compound	symmetry	theory	remark	ΔHf [eV/atom]
ZnSrOTe	No. 186	LDA	doubtful: it includes the strain energy of another functional's geometry	-1.8
In₆Pd	No. 123	LDA	doubtful: it includes the strain energy of another functional's geometry	-0.1
Al₄CuRh₂	No. 123	r2SCAN	-	-0.7
TlNa₂KBr₃Cl	No. 6	r2SCAN	-	-1.8
Y4Zr	I4/m	SevenNet-l3i5 (machine-learned potential)	-	0.1
CaNa₂SbH	No. 123	vdW-DF2	-	-0.6
Zn₃MgTe₄	No. 215	HSE06	-	-0.7
Re₂W₂TeSSe₆	No. 6	vdW-DF3-opt1	-	-0.3
BiAg₂NaBr₄Cl₂	No. 1	rVV10	doubtful: it includes the strain energy of another functional's geometry	-1.0
NaCd2GaSe3S	Cm	PBEsol	-	-0.7
Mo3WO12	Cm	PBEsol	-	-2.0
CrNaCsCl₆	No. 149	PBEsol	-	-1.4
Ga₂SrO₄	No. 4	GAM	-	-2.1
BaCsF₃	No. 161	r2SCAN	-	-3.6
BiCa₂K₂As	No. 99	PBEsol	-	-0.8
La6AsPSe4	C2/m	r2SCAN	-	-2.2
Mo₂NbTaP₄	No. 38	AM05	-	-0.9
HfScS	No. 129	r2SCAN	-	-1.3
Ga₂ZnAuLa	No. 119	AM05	-	-0.6
ZnMgS₂	No. 115	RPA@r²SCAN	-	-1.4
AgLu₂P₂O	No. 12	AM05	doubtful: it includes the strain energy of another functional's geometry	-1.6
GaAuNiLa	No. 160	PBEsol	-	-0.6
AgLaPbSeTe₂	No. 63	LDA	doubtful: it includes the strain energy of another functional's geometry	-0.8
TaNbAu10	C2/m	LDA	doubtful: it includes the strain energy of another functional's geometry	0.0